adsorption structure of TiI₄ on bare, non-hydroxylated m-ZrO₂(-111), intact molecule, surface coverage 0.75 nm^-2 by r²SCAN+rVV10 (remark: at best metastable, as a reacted form is lower in r2SCAN+rVV10) → minimum I-Zr distance between adsorbate I and surface Zr 3.17 Å, minimum Ti-O distance between adsorbate Ti and surface O 1.73 Å, maximum adsorption-induced I–Ti bond length change 0.376 Å